Calculations on Zr2Al [I4/mcm] (+4.5% uniaxial strain along [100]) with EAM (force field) (remark: without LO-TO splitting) yield a top zone-centre optical mode of 351 cm-1.